{"formula": "K2TiSeS2", "sg": "Cmcm", "xc": "HSE06", "calculated bandgap energy [eV]": 1.85}
{"formula": "BaNiUS3", "sg": "Cmcm", "xc": "r²SCAN", "distance to the convex hull [meV per atom]": 0.0, "cohesive energy per atom [eV per atom]": 5.28, "mass density [g/cm^3]": 6.44, "E_form (SOC) [eV per atom]": -1.775}
{"formula": "orthorhombic EuScO3", "xc": "r²SCAN", "mean Eu Bader volume [Å³]": 15.1, "mean Sc Bader volume [Å³]": 8.1, "mean O Bader volume [Å³]": 13.3}
{"formula": "Na2SnBr6", "sg": "P-31m", "xc": "r2SCAN+rVV10", "C11 [GPa]": 29.6, "C12 [GPa]": 9.8, "C13 [GPa]": 3.1, "C33 [GPa]": 17.8, "C44 [GPa]": 2.0, "C15 [GPa]": 1.0}
{"formula": "Tl3NdDy2Te6", "sg": "C2/m", "xc": "r2SCAN+rVV10", "atomic volume [Å³/atom]": 34.6}
{"formula": "KCuMgSe2", "sg": "P2/c", "xc": "r²SCAN", "r2SCAN band gap without spin-orbit coupling [eV]": 2.44}
{"formula": "BaSrF4", "sg": "I41/amd", "xc": "HSE06", "calculated direct gap Eg^dir [eV]": 8.92, "calculated band gap with SOC [eV]": 8.75}
{"formula": "SrCaSi2", "sg": "Amm2", "xc": "r²SCAN", "⟨q_Bader⟩(Sr) [e]": 1.28, "⟨q_Bader⟩(Ca) [e]": 1.34, "⟨q_Bader⟩(Si) [e]": -1.31}
{"formula": "Tm2Zn17", "sg": "R-3m", "xc": "r²SCAN", "number of electrons in occupied 5d states per Tm atom": 3.1, "band center ε_5d − EF of occupied Tm states [eV]": -2.25, "number of electrons in occupied 3d states per Zn atom": 10, "band center ε_3d − EF of occupied Zn states [eV]": -7.84}
{"formula": "Sr4In2N", "sg": "I41/amd", "xc": "r²SCAN", "Vzz at the In nucleus [×10²¹ V/m²]": -5.91, "EFG asymmetry (In)": 0.35, "abs(CQ) for In [MHz]": 110, "highest-frequency In NQR line [MHz]": 18.2, "Vzz at the N nucleus [×10²¹ V/m²]": -0.67, "EFG asymmetry (N)": 0.00}
{"formula": "K2WBr4Cl2", "sg": "C2/m", "xc": "r2SCAN+U+rVV10", "me* [m_e]": 5.10}
{"formula": "LiInPaSe3", "sg": "P2_1/m", "xc": "r2SCAN+rVV10", "net spin moment [μ_B/atom]": 0.00}
{"formula": "NaYPaS4", "sg": "Imma", "xc": "r2SCAN+rVV10", "effective electron mass in the a direction [m_e]": 0.86, "effective electron mass in the b direction [m_e]": 1.6, "electron m* (∥ c) [m_e]": 1.9}
{"formula": "Na2Cu2(P2O7)F2", "sg": "C2/c", "xc": "r²SCAN", "calculated direct gap Eg^dir [eV]": 1.68}
{"formula": "BiZnInS4", "sg": "Imma", "xc": "r²SCAN", "hole effective mass along [001] [m_e]": 0.88, "hole effective mass along the b axis [m_e]": 0.88, "mh* along a [m_e]": 0.97}
{"formula": "K4MgF5", "sg": "I4/m", "xc": "HSE06", "calculated bandgap energy [eV]": 0.00}
{"formula": "Mg2PtAl6", "sg": "P-3m1", "xc": "r²SCAN", "density of states at the Fermi level [per eV per atom]": 0.32}
{"formula": "LaRu2Ga2B", "sg": "P4/mmm", "xc": "r²SCAN", "interband ε2 at 3 eV": 13, "interband ε2 at 5 eV": 10}
{"formula": "LaNb2N4", "sg": "Cmcm", "xc": "r²SCAN", "number of electrons in occupied 2p states per N atom": 4.0, "band center ε_2p − EF of occupied N states [eV]": -3.96}
{"formula": "LiBeGaCl4", "sg": "P2_1/m", "xc": "r2SCAN+rVV10", "⟨q_Bader⟩(Li) [e]": 0.92, "⟨q_Bader⟩(Be) [e]": 1.72, "⟨q_Bader⟩(Ga) [e]": 0.79, "⟨q_Bader⟩(Cl) [e]": -0.86}
{"formula": "Sc2Rh2Au", "sg": "P4/mbm", "xc": "r²SCAN", "Vzz at the Sc nucleus [×10²¹ V/m²]": 2.97, "EFG asymmetry (Sc)": 0.76, "abs(CQ) for Sc [MHz]": 15.8, "highest-frequency Sc NQR line [MHz]": 3.18, "Vzz at the Rh nucleus [×10²¹ V/m²]": -7.73, "EFG asymmetry (Rh)": 0.96}
{"formula": "tetragonal BaSnF4", "xc": "r2SCAN+rVV10", "Vzz at the Ba nucleus [×10²¹ V/m²]": 2.14, "EFG asymmetry (Ba)": 0.00, "abs(CQ) for Ba [MHz]": 12.2, "highest-frequency Ba NQR line [MHz]": 6.10, "Vzz at the Sn nucleus [×10²¹ V/m²]": -26.0, "EFG asymmetry (Sn)": 0.00}
{"formula": "YSc4Mg", "sg": "P4/mmm", "xc": "r²SCAN", "plasma frequency [eV]": 2.35, "rms Fermi velocity ⟨v_F²⟩^(1/2) [×10⁵ m/s]": 2.46, "ρ0λ product [×10⁻¹⁶ Ω m²]": 24.1, "minimum plasma energy ħω_p [eV]": 1.67, "maximum Drude plasma frequency [eV]": 2.62, "product of resistivity and electron mean free path along the most favourable axis [×10⁻¹⁶ Ω m²]": 19.8}
{"formula": "Ti5Co4In", "sg": "P4/mmm", "xc": "r²SCAN", "number of electrons in occupied 5p states per In atom": 2.5, "band center ε_5p − EF of occupied In states [eV]": -3.09}